Computed values

formula, symmetry, method, density [g/cc], energy relative to the most stable decomposition products [meV/atom], energy of cohesion [eV per atom], electronic density of states at the Fermi level N(EF) [per eV per atom]
CaNiC, No. 123, r2SCAN meta-GGA, 3.84, 223, 4.80, 0.24